rev-vdW-DF2 gives the band of the bend of OH bonded to Al (mixed with the Al-O stretch of OH bonded to Al; 3 modes per cell) at the reacting site before the step O-H* + Hf(NMe2)4 → O-Hf(NMe2)3* + HNMe2 on AlN(10-10) with all Al on-top sites singly occupied by OH and all N on-top sites by H (0.9 nm² supercell) (remark: not checked against measurements) a per-cell infrared absorption intensity for light polarized normal to the surface of 52 km/mol.

r2SCAN+rVV10//rev-vdW-DF2 predicts that CHCHCC adsorbed on the Al/Ru termination of RuAl(110) (remark: the same calculation in rev-vdW-DF2 missed its lab check; the slab's lower magnetic state isn't used) has an energy of formation from CH4(g) and H2(g) of 4.90 eV.

r2SCAN+rVV10 gives the etch step (*N)SiF3 + HF(g) → *NH + SiF4(g) (HF breaking the last Si-N back bond; once the site has reacted with 2 HF) on amorphous Si3N4 with 4.3 NH2 and 4.3 NH per nm² (at the Si that starts bonded to F at 1.57, F at 1.58, F at 1.59 and N at 1.68 Å, whose 1.68 Å bond breaks, 1.16 nm² cell) (remark: its edge-sharing tetrahedra may be unusually reactive; one patch of a glass that a learned potential made; one site of one small amorphous model; the reference surface relaxed to a lower form; the surface is metastable, as it has a lower form) a zero-point energy correction to the reaction energy from separated reactants to separated products of 0.09 eV.

RPBE predicts that a single Cu adatom on Al(111) with Ru in a quarter of its top layer (remark: the same calculation in r2SCAN+rVV10 missed its lab check on metal adatoms; a lower site was missed; a lower site may have been missed; the adatom is metastable, as it's lower once it enters or rearranges the surface; the adatom is partly embedded, or the surface buckles under it; the added element's arrangement is assumed) has an E_b of the adatom relative to the free atom (negative = bound) of -2.384 eV.

HSE06 on r2SCAN geometries predicts that an O atom (neighbours Ga at 1.81 Å (which has 4 O), Ga at 1.87 Å (4 O), Ga at 1.99 Å (5 O); 3.29 Å from the defect) at an O vacancy holding one H (charge +1; as H on metal; the missing O was bonded to 2 In and 1 Ga; nearest metals In at 1.9 Å, In at 2.1 Å, Ga at 2.7 Å, Ga at 3.1 Å and Ga at 3.4 Å) in amorphous In-Ga-Zn oxide (In:Ga:Zn = 3:2:1) (remark: such values missed their lab check; a learned potential made the glass) has a C_Q(¹⁷O) of 5.34 MHz and a quadrupolar asymmetry parameter η_Q of 0.43.

r2SCAN-D4//ωB97X-D3(BJ) predicts that gas-phase [Cu(iPr-amd)] + NH2 ⟶ [Cu(CH3CH(CH3)NC(CH3)NC(CH3)CH3)] + NH3 (iPr-amd: N,N'-diisopropylacetamidinate) (remark: the same calculation in ωB97M-V missed its lab check on activation energies; the saddle lies below the separated products) has an enthalpic barrier at 298 K from infinitely separated reactants along the doublet reaction path of -173.3 kJ/mol.

r2SCAN+rVV10//rev-vdW-DF2 predicts that the reaction CH3CH2OH* → CH3CH2O* + H* on Mo(110) precovered with 2.3 (Cp) per nm² (1.75 nm² cell) (remark: the same calculation in rev-vdW-DF2 missed its lab check on clean surfaces' barriers; any barrier to entering the layer is left out) has a transition-state energy referenced to the vapor-phase reactant of -0.61 eV.

r2SCAN-D4/SMD//B3LYP-D4 predicts that the aqueous cleavage of the Si-O bond of Si-OH at a corner of the cube Si8O12, whose other corners bear H (a cluster model of SiO2) by acid hydrolysis with H3O⁺ (with 3 extra explicit water molecules and 1 M etchant, via an associative route) (remark: this method missed its lab check; the change with temperature is unreliable; probably too high, as the hydronium must stay beside the bond) has a decadic logarithm of the Eyring–Polanyi rate per bond in s⁻¹ at 80 °C with etchant at 1 mol dm⁻³ of -2.0 and a decadic logarithm of the Eyring–Polanyi rate per bond in s⁻¹ at 160 °C with etchant at 1 mol dm⁻³ of -1.0.

HSE gives Ru_i in zirconium silicate (ZrSiO4) (I41/amd, tetragonal) (remark: a lower state may be missing; this method missed its lab check) a minimum stable charge q_min of -2 e.

HISS gives H interstitial in amorphous In-Nb-O (In:Nb = 5:1) (mean over sites, E_F = E_c, versus ½H2) (remark: a learned potential made the glass; not checked against measurements; single trapped electrons weren't searched, and may be lower in hybrids) a ΔE_f (charge +1) of -0.32 eV and an E_form at charge -1 (only hydride sites included at charge -1) of 0.61 eV.

optB88-vdW//rev-vdW-DF2 predicts that SiHCl2 adsorbed on Ni/Si-terminated NiSi(111) precovered with 0.6 iPr-dad per nm² (1.54 nm² cell, iPr-dad: 1,4-diisopropyl-1,4-diazabutadiene) (remark: the same calculation in rev-vdW-DF2 missed its lab check on clean surfaces) has a ΔE_f (vs. HCl(g), SiH4(g), H2(g)) of -2.95 eV.

binary-encounter-Bethe (BEB) theory on G0W0 levels//ωB97X-D3(BJ) predicts that gaseous AlF3(PMe3) (name: trifluoro(trimethylphosphine)aluminium) (remark: not checked against measurements) has a total ionization cross section at an incident electron energy of 100 eV of 17.5 Å², a total ionization cross section at an incident electron energy of 200 eV of 14.6 Å², a total ionization cross section at an incident electron energy of 500 eV of 8.90 Å² and a total ionization cross section at an incident electron energy of 1000 eV of 5.49 Å².